First-principles data

CaZnSn (P6_3mc), (10-10) facet, film thickness 16.0 Å by PBEsol => calculated bandgap 0.00 eV
MgZn2Te3 (C222_1), (110) facet, film thickness 5.9 Å by HSE06 => calculated bandgap 2.90 eV
CaRhBi (Pnma), (100) facet, film thickness 3.6 Å by HSEsol => calculated bandgap 0.46 eV
Pd5Sn (Cmmm), (010) surface, 11.4 Å film by HSE06 => calculated bandgap 0.00 eV
ScTi3 (Pmmn) by r2SCAN => calculated bandgap 0.00 eV
SrSc4Zn5 (P4/mmm), (110) facet, film thickness 7.2 Å by HSE06 => calculated bandgap 0.00 eV
KGaSe2 (C2/c) by SCAN+rVV10 => calculated bandgap 2.81 eV
Mg2ScPd2 (P-3m1), (11-20) facet, film thickness 9.0 Å by r2SCAN => calculated bandgap 0.00 eV